First-principles data

triclinic In$_{5}$Ga$_{3}$Se$_{5}$S$_{3}$ (space group P1), $\mathrm{Vac_{Se}}^{0}$ center (site 4 of 5), pure-element reservoirs, 32-atom supercell; PBE+D3(BJ); defect formation energy 2.48 eV
Ru (elemental ruthenium), (0001) slab, 12.9 Å thin film; DFT (PBE); mean distance to the nearest neighbour 2.615 Å; distance between the film's outermost nuclei 10.60 Å; shortest distance between two atoms 2.593 Å
GaAs, (110) film, about 8 Å thick, with N for the outermost As; revPBE; ionization energy 4.68 eV
orthorhombic CoNiB (space group Ima2); DFT (PBEsol); density of states within about 0.2 eV of the Fermi level 1.051 states/eV per atom; largest spin moment on one atom 0.280 μB
In$_{4}$Ga$_{2}$Se$_{3}$S$_{3}$, 2D sheet; DFT (PBEsol) (remark: doubtful); ionization energy 6.07 eV
BiSb3Se3Te3, sheet; DFT (PBEsol) (remark: doubtful); ionization energy 5.55 eV
Fe2PtPd (space group Pmmm); DFT (PBEsol); volume 13.3 Å³/atom
monoclinic ordered Si$_{0.75}$Ge$_{0.25}$O$_{2}$ (space group C2); r2SCAN meta-GGA; lattice constant a 7.059 Å; lattice constant b 7.051 Å; lattice constant c 6.928 Å
Zn4TeSSe2 (space group Pm); Stillinger-Weber (force field); volume 23.6 Å³/atom
MgZnO2, (110) film, about 8 Å thick ({100} on the underlying cubic axes); PBE0@PBE; theoretical smallest direct gap 5.000 eV
monoclinic Bi$_{2}$Sb$_{2}$S$_{3}$TeSe$_{2}$ (space group Pm); r2SCAN+rVV10 (remark: doubtful: it includes the strain energy of another functional's geometry); energy of mixing from Bi2Sb2S3Te3 and Bi2Sb2S3Se3 in the R3m structure 3.634 meV/atom
trigonal ordered GaTe$_{0.5}$Se$_{0.5}$ (space group P$\bar{3}$m1), 2D sheet, 3-layer-thick film; PBEsol+D3 (remark: doubtful); electron affinity 3.97 eV
monoclinic Pt$_{3}$Se$_{4}$Te$_{2}$ (space group C2/m); PET-OMAD-S (machine-learned potential) (remark: doubtful: it relaxed to a cell whose proportions differ from the given one's by over 8%); energy of formation -0.39 eV/atom
monoclinic In$_{4}$Al$_{2}$N$_{4}$AsP (space group Cm); SevenNet-0+D3(BJ) (machine-learned potential); longitudinal speed of sound in a polycrystal 4.725 km/s; transverse speed of sound in a polycrystal 2.177 km/s; elastic Debye temperature 282.4 K
hexagonal MnBi (manganese bismuthide) (space group P6$_{3}$/mmc), (11$\bar{2}$0) slab, 6.3 Å thin film; WC; work function 4.06 eV
In3AlGaP5 (space group Cm); DFT (PBE); density 4.117 g/cm³; mean distance to the nearest neighbour 2.452 Å; lattice constant a 21.26 Å; lattice constant b 4.077 Å; lattice constant c 5.763 Å; β of the conventional cell 105.7 °